At the AM05 level, Ti2NbSiGe5 (C2) (at 2 GPa) shows a near-Fermi-level density of states (DOS, window half-width ≈ 0.2 eV) of 0.333 states/eV per atom.
According to LDA (VWN), NiMn₂Cr (Fm3̄m, cubic) (remark: doubtful) has a net spin moment of 1.09 μ_B/atom.